crystal, case, functional, remark, ¹⁷O NMR quadrupolar coupling parameter C_Q [MHz]
InGaZnO4 quenched into the amorphous state at 3 K ps⁻¹, "O atom (bonded to 1 In and 2 Ga; 3.15 Å from the defect) at an O vacancy holding one H (charge +1; as H on metal; the missing O was bonded to 2 Ga and 1 Zn; nearest metals Ga at 1.7 Å, Zn at 1.8 Å, Ga at 2.1 Å, Zn at 3.6 Å and In at 3.6 Å)", HSE06 on r²SCAN geometries, such values missed their lab check; a learned potential made the glass; includes a lasting rearrangement of the glass, 5.02